{"compound": "Ta5SiSb2(100) slab", "space_group": "I4/mcm", "method": "r2SCAN+rVV10", "surface energy [J/m²]": 1.75}
{"compound": "LiSrO", "space_group": "P4/nmm", "system": "wavelength: 633, thickness: 10", "method": "PBEsol", "least plasma energy over polarisations [eV]": 0.65, "ratio of the second-greatest to the greatest of the three principal plasma energies": 1, "width of the clear window above the lowest plasmon [eV]": 0.78, "reflectance at 633 nm [%]": 19, "plasmonic quality −ε1/ε2 at 633 nm": 0.00, "lightness L*": 52}
{"compound": "Zn2SiS2", "space_group": "Imm2", "method": "HSE06", "net magnetic moment [μB per atom]": 0.00}
{"compound": "CuPt2TiO7", "space_group": "P-1", "system": "temperature: 300", "method": "Boltzmann equation in r2SCAN+U", "remark": "without scattering by spins", "mean lattice thermal conductivity in r2SCAN+U at 300 K [W/(m K)]": 10.8, "lattice thermal conductivity in its worst direction at 300 K by the Boltzmann equation in r2SCAN+U [W/(m K)]": 8.17, "ratio of the best direction's lattice thermal conductivity to the worst's at 300 K by the Boltzmann equation in r2SCAN+U": 1.58}
{"compound": "Cu3HfTa3O11", "space_group": "C2/c", "method": "r2SCAN+U", "volume [Å³ per atom]": 11.9}
{"compound": "Pd6Zn7(110) slab", "space_group": "Immm", "method": "r²SCAN", "surface energy [J/m²]": 1.30}
{"compound": "Co2Si", "space_group": "Pnma", "system": "(013) surface", "method": "r²SCAN", "work function [eV]": 4.83}
{"compound": "CsAlO2", "space_group": "Fd-3m", "method": "r2SCANh", "calculated band gap [eV]": 6.24}